{"compound": "Ti5Si3", "space_group": "P63/mcm", "system": "Ti vacancy", "method": "DFT (PBEsol)", "remark": "the same calculation in r2SCAN missed its lab check on diffusion in compounds", "Em in the basal plane [eV]": 3.04, "activation energy for diffusion in the basal plane (formation + migration), stoichiometric crystal at 300 °C [eV]": 5.90, "migration energy Em (∥ c) [eV]": 1.57, "c-axis diffusion activation energy Q, E_f + Em, stoichiometric composition at 300 °C [eV]": 4.43}